DFT results

At the MACE-MPA-0 (machine-learned potential) level, SrNi3O4 (P4/mmm) (remark: without LO-TO splitting) shows a highest Γ-point phonon frequency of 412 cm^-1. According to DFT-PBEsol, LuAu3As2 (#12) (external pressure of 10 GPa) (remark: doubtful) has a longest Lu–neighbour distance in the first coordination sphere of 3.465 angstrom. At the PET-OMAD-S (machine-learned potential) level, SrIr2Si2 (I4/mmm) (-1.5% uniaxial strain along [100]) shows a ΔE vs. the undeformed cell of 2.840 meV per atom and a uniaxial stress σ (positive in tension) of -3.369 GPa. At the DFT-PBEsol level, Fe2IrRh3Pt3 (#8) (remark: not the ground state) shows a V/N of 14 Å^3/atom.